crystal; symmetry; case; functional; result
ordered Hf0.25Zr0.25Ti0.5Se2; C222; (010) in-plane biaxial strain of -2.25%; GFN1-xTB (tight binding); "strain energy per atom 11.72 meV per atom; average in-plane stress (σ_xx + σ_yy)/2 (tensile > 0) -3.159 GPa"
perovskite-type RbNbO3; Amm2; -1.2% uniaxial strain along [001]; DFT (PBEsol); "strain energy per atom 1.104 meV per atom; uniaxial stress (tension positive) -1.931 GPa"